Calculated properties

| crystal | space group | case | method | result |
|---|---|---|---|---|
| Li$_{2}$InPb | No. 225 | ε$_{biax}$ = +3% in the (001) plane | PBE | volume 22 Å³ per atom |
| zinc-blende AlAs | F-43m | +2% biaxial strain in the (111) plane | GFN1-xTB (tight binding) | energy relative to the unstrained cell 6.686 meV/atom; mean in-plane stress, positive in tension 2.388 GPa |